First-principles data

- amorphous In2O3, In atom (with a share of the trapped electrons; neighbours O at 2.11, 2.11, 2.17 and 2.22 Å; nearest metal In at 3.11 Å; 1.99 Å from the defect) at an O vacancy (charge 0; the missing O was bonded to 4 In; nearest metals In at 2.0 Å, In at 2.0 Å, In at 2.4 Å, In at 2.7 Å and In at 4.0 Å): HSE06 on r2SCAN geometries (remark: such values missed their lab check, which had only other elements; a learned potential made the glass; it may ionize in a larger cell; the sign means little, as η is near 1) C_Q(¹¹⁵In) -86 MHz, asymmetry η_Q of the quadrupole coupling tensor 0.98
- low-density a-InGaZnO4 (ρ = 5.53 g/cm³), In atom (bonded to 4 O; to 5 O without the defect; 2.80 Å from the defect) at an O vacancy (charge +2; the missing O was bonded to 3 In and 1 Zn; nearest metals In at 2.2 Å, In at 2.4 Å, In at 2.8 Å, In at 3.3 Å and Zn at 3.5 Å): HSE06 on r2SCAN geometries (remark: such values missed their lab check, which had only other elements; a learned potential made the glass; includes a lasting rearrangement of the glass) C_Q(¹¹⁵In) -333 MHz
- a-InGaZnO (In:Ga:Zn = 10:1:1), In atom (bonded to 5 O; 3.67 Å from the defect) at an O vacancy holding two H (charge +2; as one H on metal and a hydroxyl; the missing O was bonded to 2 In, 1 Ga and 1 Zn; nearest metals In at 2.1 Å, Zn at 2.2 Å, In at 2.2 Å, Ga at 2.4 Å and Ga at 3.7 Å): r2SCAN meta-GGA (remark: such values missed their lab check, which had only other elements; a learned potential made the glass; the sign means little, as η is near 1) C_Q(¹¹⁵In) 165 MHz, asymmetry η_Q of the quadrupole coupling tensor 0.97
- amorphous In-Zn oxide (In:Zn = 2:1), In atom (bonded to 6 O; 3.68 Å from the defect) at an O vacancy (charge +2; the missing O was bonded to 3 In; nearest metals In at 2.2 Å, In at 2.4 Å, In at 2.6 Å, In at 3.2 Å and Zn at 3.3 Å): r2SCAN meta-GGA (remark: such values missed their lab check, which had only other elements; a learned potential made the glass) C_Q(¹¹⁵In) -179 MHz, asymmetry η_Q of the quadrupole coupling tensor 0.49